compound	symmetry	system	functional	remark	computed band-gap energy [eV]	measured
rhombohedral C3H12AlN	R3m, no. 160	-	r2SCAN+D3(BJ)	-	5.90	-
orthorhombic S8O	Pca21, no. 29	at 2 GPa	HSE06+D3(BJ)	-	3.12	-
BaLuP2O8	P-3m1	at 4 GPa	HSE06	-	0.00	-
monoclinic Ba2GeSe4	P21/m, no. 11	+3% biaxial strain in the (100) plane	HSE06	-	2.54	-
Cs2AlGaC4O12	P-1	+1% uniaxial strain along [100]	RS-DDH	-	7.96	-
CrB-type MnB	-	+3% biaxial strain in the (001) plane	HSE06	-	0.00	unstrained MnB (Pnma): band gap = 0 eV (a metal, no gap)
orthorhombic LaSeCl	Pmmn, no. 59	on the lattice of YSeCl	rev-vdW-DF2	-	1.87	-
cubic intermetallic PtCu	Pm-3m, no. 221	-	WC+SOC	-	0.00	-
cubic intermetallic TaNi3	Pm-3m, no. 221	on the lattice of TaRh3	mBEEF	-	0.00	-
cubic hafnium gold nitride Hf3AuN	Pm-3m, no. 221	+1% biaxial strain in the (110) plane	OFR2	-	0.00	-
rhombohedral AsCl3	R-3, no. 148	at 1.5 GPa	HSE06+D3	-	4.73	-
orthorhombic Cs2PdF3I	Amm2, no. 38	-	HSEsol	-	2.50	-
CsAgAu2Se2	C2/m	-	DD-RSH-CAM	-	3.32	-
Fe3Co2	I4/mmm	-	MN15-L	-	0.00	-
cubic intermetallic MnCo2Pb	Fm-3m, no. 225	on the lattice of MnCo2Sn	WC	-	0.00	-
trigonal barium rhodium oxide BaRh2O6	P-31m, no. 162	-	PBEsol+DMFT	-	0.00	-
Pb2ZrTiO6	P4/mmm	-	QSGW	-	3.26	-
orthorhombic intermetallic MnFe4Pt3Co4	Pmmm, no. 47	-	HSE06	doubtful: it relaxed to a cell whose proportions differ from the given one's by over 8%	0.00	-
triclinic SnTeS4	P-1, no. 2	-	revM11	-	6.04	-
C9H11ClN2O	P-1	at 1 GPa	HSE06+D3	-	3.67	-
hexagonal calcium selenide CaSe	P63/mmc, no. 194	-	OFR2	-	2.40	CaSe (NaCl type, Fm-3m): band gap = 3.85 eV (single crystal, 2 K, indirect, X conduction band to Gamma valence band)
triclinic Pb4H6Cl10Si4	P-1, no. 2	-	r2SCAN+D3(BJ)	-	2.47	-
hcp Fe	P63/mmc, no. 194	+2% uniaxial strain along [1-100]	HSEsol	-	0.00	unstrained Fe (phase not stated): band gap = 0 eV (a metal, no gap)
orthorhombic Ag2SnSe2Te	Cmc21, no. 36	at 1.5 GPa	HSE06	-	0.88	-